formula	case	method	remark	O 1s BE (vs. E_vac of the adsorbate-free surface, one-point calibration to experiment) [eV]	ΔEB(O 1s) relative to the substrate line [eV]	O 1s BE shift from the substrate line (initial-state part only) [eV]	relaxation contribution to the O 1s chemical shift with respect to the substrate peak [eV]
amorphous SiO₂ with a surface OH density of 4.1 nm⁻²	O atom (in a molecule with no bond to the surface; bonded to C; accepting 2 H bonds from O) of intact adsorbed acetone, coverage 0.69 per nm²	r2SCAN ΔSCF on r2SCAN+rVV10 geometries	its lab check passed, but had no case like this; one small patch, and a learned potential made the glass; the surface is metastable, as it has a lower form; at best metastable, as a reacted form is lower	538.54	0.33	0.43	-0.10